crystal; symmetry; functional; calculated band gap [eV]
TiMn₂Se₄; Cmmm, no. 65; DFT-HSE06; 0.4